Calculated properties

At the r²SCAN level, Ba3Se2Te in P-3m1 shows a ΔHf of -2.29 eV atom⁻¹.
At the GGA-PBEsol level, monoclinic silver strontium lead oxide (Ag₄SrPbO₄) in C2 shows a ΔHf of -0.85 eV atom⁻¹.
According to DFT-LDA, monoclinic AgInSSe in Cc has a ΔHf of -0.42 eV atom⁻¹.
At the HSE06+D3(BJ) level, triclinic H₂AlCl₅ in P1 shows a ΔHf of -1.14 eV atom⁻¹.
At the GGA-PBEsol level, monoclinic Ga₄Al₂N₄SbP in Cm shows a ΔHf of -0.35 eV atom⁻¹.
At the GGA-PBEsol level, trigonal francium silver sulfide (FrAg₃S₂) in P-3m1 shows a ΔHf of -0.41 eV atom⁻¹.
At the DFT-LDA level, Cu3AsS4 in P-43m shows a ΔHf of -0.35 eV atom⁻¹. Experiment gives Cu3AsS4 (phase not stated) a formation enthalpy of -172.2 kJ/mol (298 K, EMF).
According to RPA@r2SCAN, CaTlSeI in R3m has a ΔHf of -1.51 eV atom⁻¹.
According to HSE, monoclinic vanadium molybdenum germanide (VMoGe₄) in C2/m has a ΔHf of -0.15 eV atom⁻¹.
At the GGA-PBEsol level, trigonal Ta₂V₄C₃N₃ in P3m1 (remark: doubtful: two programs disagree under PBEsol) shows a ΔHf of -0.81 eV atom⁻¹.
At the PET-OMAD-S (machine-learned potential) level, rhombohedral niobium gallium carbide (Nb₂GaC) in R3m shows a ΔHf of -0.59 eV atom⁻¹.
At the r²SCAN level, SrMg2PtCd in I4mm shows a ΔHf of -0.54 eV atom⁻¹.
At the r²SCAN level, tetragonal calcium magnesium rhodium nitride (CaMgRh₂N₂) in P4/mmm shows a ΔHf of -0.47 eV atom⁻¹.
According to MS2, monoclinic ordered Al₁.₅Ga₀.₅PBi in C2 (remark: doubtful: it includes the strain energy of another functional's geometry) has a ΔHf of -0.26 eV atom⁻¹.
At the MACE-MPA-0 (machine-learned potential) level, Ba2SrLa3Ca6 in I4mm shows a ΔHf of 0.08 eV atom⁻¹.
At the RPA@PBEsol level, MnAlSn in I4mm (remark: doubtful: it includes the strain energy of another functional's geometry) shows a ΔHf of -0.01 eV atom⁻¹.
At the SevenNet-0+D3(BJ) (machine-learned potential) level, cubic lead aluminum tantalum oxide (Pb₂AlTaO₆) in Fm-3m shows a ΔHf of -2.31 eV atom⁻¹.
At the PET-OMat-S (machine-learned potential) level, trigonal tantalum tungsten niobium carbide (TaWNb₂C₄) in P3m1 shows a ΔHf of -0.19 eV atom⁻¹.
At the r²SCAN level, LaYNb2O8 in I-4 shows a ΔHf of -3.49 eV atom⁻¹.
According to TM, rhombohedral manganese molybdenum sulfide (MnMo₃S₈) in R-3m (remark: doubtful: it includes the strain energy of another functional's geometry) has a ΔHf of -0.65 eV atom⁻¹.
According to OFR2, L12 Ni₃Si has a ΔHf of -0.46 eV atom⁻¹. As measured, it has a formation enthalpy of -35.5 kcal/mol (298 K).
At the HSE level, hexagonal calcium zinc silicide (CaZnSi) in P6₃/mmc shows a ΔHf of -0.46 eV atom⁻¹.
According to optB86b-vdW, orthorhombic cadmium mercury telluride (CdHg₂Te₃) in Cmc2₁ (remark: doubtful: it includes the strain energy of another functional's geometry) has a ΔHf of -0.16 eV atom⁻¹.
According to vdW-DF2, trigonal rubidium potassium iodide (RbK₂I₃) in P-3m1 has a ΔHf of -1.83 eV atom⁻¹.